Computed values

a 5-atom Mg cluster on graphene, unreacted with the surface by GGA-PBEsol (remark: the same calculation in r2SCAN+rVV10 missed its lab check; a larger cell may hold a lower, longer shape) => energy of the heaped or upright form less the flat-lying form -0.56 eV
5-atom molybdenum nucleus on α-cristobalite SiO2(101) bearing 4.9 single (non-geminal) silanols per nm², unreacted on the surface by rev-vdW-DF2 (remark: the same calculation in r2SCAN+rVV10 missed its lab check; may include a change of the surface itself; rests on an intact structure that is metastable against reacting with the surface; the flat form isn't level) => energy of the heaped or upright form less the flat-lying form -2.21 eV
Ni_5 cluster on the clean distorted cubic TaN(100) surface, unreacted on the surface by GGA-PBEsol (remark: the same calculation in r2SCAN+rVV10 missed its lab check; a soft, vacancy-free slab, unlike the real crystal; the flat form isn't level) => energy of the heaped or upright form less the flat-lying form -0.04 eV
a 3-atom Cu cluster on bare Ge(100), with buckled dimers (p(2×2)), unreacted with the surface by rev-vdW-DF2 (remark: the same calculation in r2SCAN+rVV10 missed its lab check; may include a change of the surface itself; an atom lies within the surface) => energy of the heaped or upright form less the flat-lying form -0.37 eV
In ad-cluster of 6 atoms on a freestanding MoS2 sheet one layer thick, lacking one in 16 of its top S atoms, unreacted on the surface by HSE06+D3(BJ)//r2SCAN+rVV10 (remark: the same calculation in r2SCAN+rVV10 missed its lab check; a larger cell may hold a lower, longer shape; the program warned about an electronic state; the flat form isn't level) => energy of the heaped or upright form less the flat-lying form 0.25 eV
In 3-atom cluster supported on TiN(111) with a complete O layer occupying the next layer of N sites, unreacted on the surface by GGA-PBEsol (remark: the same calculation in r2SCAN+rVV10 missed its lab check; an idealized termination) => energy of the heaped or upright form less the flat-lying form 1.06 eV
a 5-atom Mo cluster on bare ZrN(100), unreacted with the surface by GGA-PBEsol (remark: the same calculation in r2SCAN+rVV10 missed its lab check) => energy of the heaped or upright form less the flat-lying form -0.52 eV
indium cluster (n = 4) on a bare monoclinic-phase HfO2(-111) substrate, unreacted on the surface by r2SCAN+rVV10 (remark: this method missed its lab check) => energy of the heaped or upright form less the flat-lying form 0.31 eV